Calculated properties

Formula & Symmetry & Functional & G [GPa] & E-modulus [GPa] \\
\hline
W4IrC3 & P-6m2 & r²SCAN & 246 & 608 \\